| Crystal | System | Method | Remark | Result |
|---|---|---|---|---|
| bare Ru(0001) | N atom (in C8H20N2Si; bonded to H, C and Si, and to Ru of the surface) of reacted SiH2(NHtBu)2 (split into C8H21N2Si (on Ru) and H (on Ru)), coverage 0.63 per nm² | RPBE ΔSCF on r2SCAN+rVV10 geometries | not checked against measurements; other products may be lower | core-level N 1s binding-energy shift (relative to N bonded to H, C and Si in gaseous SiH2(NHtBu)2, after adding the adsorbate-free surface's work function) -0.11 eV |
| OH-terminated amorphous Al2O3 (7.2 OH nm⁻²) | N atom (bonded to 2 C and Zr, and to Al of the surface) of intact adsorbed ZrCp(NMe2)3, adsorbate coverage of 0.45 per nm² | PBEsol ΔSCF on r2SCAN+rVV10 geometries | not checked against measurements; one small patch, and a learned potential made the glass; the surface is metastable, as it has a lower form; at best metastable, as a reacted form is lower; a bond of the surface opens | N 1s core-level shift (CLS) vs. gas-phase CpZr(NMe2)3 N bonded to 2 C and Zr, mean of 3 alike atoms 0.70 eV |
| clean β-Ga2O3(010) surface | N atom (in C6H18HfN3; bonded to 2 C and Hf) of the adsorbed product of the step Hf(NMe2)4 → Hf(NMe2)3* + NMe2*, adsorbate coverage of 0.73 per nm² | PBEsol ΔSCF on r2SCAN+rVV10 geometries | not checked against measurements; the surface is metastable, as it has a lower form; the product may have lower forms | N 1s binding energy shift relative to N bonded to 2 C and one Hf in gas-phase TDMAH 0.94 eV |
| Si3N4 on the polar planes of GaN | N atom (bonded to 3 Si at 1.66 to 1.85 Å; 1.7 Å from the defect's centre; 3.6 Å into the amorphous Si3N4 from the interface at the N face (000-1) of GaN) at a Si dangling bond (backed by three N) (charge +1; 4.9 Å into the amorphous Si3N4 from the interface at the N face (000-1) of GaN) in a stack | r2SCAN ΔSCF on HSE06 geometries | atoms' shifts narrowly missed their lab check; one small model of the interface; includes this model's interface dipole | N 1s core-level shift relative to the mean binding energy inside defect-free GaN 1.18 eV |
| β-Si3N4(0001) with 6.0 NH2 and 6.0 NH per nm² | N atom (in Cl3H5HfN3Ti; bonded to 2 H and Hf; donating an H bond to N) of the adsorbed product of the step Hf-N-H* + TiCl4 → Hf-N-TiCl3* + HCl (earlier: HfCl4 binds at N-H and loses Cl as HCl, then NH3 replaces the grafted group's Cl with NH2, releasing HCl (three times)), coverage 0.67 per nm² | r2SCAN ΔSCF on r2SCAN+rVV10 geometries | not checked against measurements; the product may have lower forms | EB(N 1s) − EB(N 1s of N bonded to 3 H in gas-phase NH3) -4.50 eV; N 1s binding-energy shift excluding final-state relaxation, relative to N coordinated to 3 H in gaseous NH3 -1.64 eV; final-state relaxation contribution to the N 1s chemical shift from nitrogen bonded to 3 hydrogen atoms in the free NH3 molecule -2.86 eV |
| bare Cu(111) | N atom (bonded to 2 C and As; one of 2 alike) of intact adsorbed As(NMe2)3, coverage 1.14 per nm² | PBEsol ΔSCF on r2SCAN+rVV10 geometries | not checked against measurements; the hole is probably overscreened in this small cell | core-level N 1s binding-energy shift (relative to N bonded to 2 C and As in gaseous As(NMe2)3, after adding the adsorbate-free surface's work function) 0.09 eV |
| Si3N4 on the polar planes of Al0.25Ga0.75N | N atom (bonded to 1 H at 1.01 Å, 1 Al at 1.90 Å and 2 Ga at 1.95 Å; bonded to the added H; 1.5 Å into the Al0.25Ga0.75N from the interface at the metal face (0001) of Al0.25Ga0.75N) at interstitial H (charge +1; 1.4 Å into the Al0.25Ga0.75N from the interface at the metal face (0001) of Al0.25Ga0.75N) in a stack | r2SCAN ΔSCF on HSE06 geometries | atoms' shifts narrowly missed their lab check; one small model of the interface | N 1s core-level shift relative to the mean binding energy inside defect-free Al0.25Ga0.75N 1.21 eV |
| OH-terminated amorphous InGaZnO4 (6.9 OH nm⁻²) | N atom (in C8H18N2W; bonded to C and W, and to Ga of the surface) of the adsorbed product of the step O-H* + O-W(NtBu)2(NMe2)* → (O)2W(NtBu)2* + HNMe2 (earlier: W(NtBu)2(NMe2)2 binds at O-H and loses NMe2 as HNMe2), adsorbate coverage of 0.86 per nm² | PBEsol ΔSCF on r2SCAN+rVV10 geometries | not checked against measurements; one small patch, and a learned potential made the glass; the surface is metastable, as it has a lower form; the product may have lower forms | core-level N 1s binding-energy shift (relative to N bonded to C and W in gaseous W(NtBu)2(NMe2)2) 0.25 eV |
| Si3N4 on (111) silicon | N atom (bonded to 3 Si at 1.71 to 1.76 Å; 3.9 Å from the defect's centre; 4.3 Å into the amorphous Si3N4 from the interface) at an N vacancy (charge +1; 3.6 Å into the amorphous Si3N4 from the interface) in a stack | PBEsol ΔSCF on HSE06 geometries | atoms' shifts narrowly missed their lab check; one small model of the interface; atoms move off their sites | ΔBE (N 1s, same atom, with defect minus without) 0.81 eV; initial-state contribution to the N 1s core-level shift relative to the same atom without the defect 0.57 eV; screening part of the defect-induced N 1s core-level shift (same atom, with vs. without the defect) 0.24 eV |
| gallium nitride | defect pair of a substitutional In impurity at the Ga site and a substitutional Li impurity at the Ga site (InGa–LiGa), charge -2, atom: N with 2 Ga at 1.87 Å, 1 Li at 2.00 Å and 1 In at 2.06 Å, 2.0 Å from the defect | r2SCAN ΔSCF | such values missed their lab check | ΔEB(N 1s) relative to the perfect crystal -1.91 eV; initial-state term of ΔEB(N 1s) (defective minus perfect crystal) -1.91 eV; final-state relaxation contribution to the N 1s BE shift from the perfect-lattice value 0.00 eV |
| hydroxyl-covered monoclinic ZrO2(-111) with a bridging OH density of 4.5 × 10¹⁴ cm⁻² | N atom (bonded to 2 C and Hf, and to Zr of the surface; one of 2 alike) of intact adsorbed Hf(NMe2)4, adsorbate coverage of 0.75 per nm² | r2SCAN ΔSCF on r2SCAN+rVV10 geometries | not checked against measurements; a bond of the surface opens | N 1s binding energy shift relative to N bonded to 2 C and one Hf in gas-phase TDMAH -0.55 eV; initial-state component of the N 1s XPS chemical shift with respect to N bonded to 2 C and Hf in gaseous tetrakis(dimethylamido)hafnium 0.65 eV; N 1s final-state shift referenced to N bonded to 2 C and Hf in gaseous TDMAHf -1.20 eV |
| Si4O5N2 on (001) silicon | N atom (bonded to 3 Si at 1.70 to 1.72 Å; 4.7 Å from the defect's centre; 3.7 Å into the amorphous Si4O5N2 from the other interface) at interstitial H (charge -1; 4.2 Å into the amorphous Si4O5N2 from the interface) in a stack | r2SCAN ΔSCF on HSE06 geometries | atoms' shifts narrowly missed their lab check; one small model of the interface | ΔBE (N 1s, same atom, with defect minus without) -0.35 eV |
| aluminum nitride | defect pair of a substitutional Ti impurity at the Al site and a substitutional Zn impurity at the Al site (TiAl–ZnAl), charge 0, atom: N with 1 Ti at 1.87 Å, 2 Al at 1.88 Å and 1 Zn at 2.07 Å, 1.9 Å from the defect | HSE06 ΔSCF on r2SCAN geometries | such values missed their lab check | ΔEB(N 1s) relative to the perfect crystal -0.01 eV |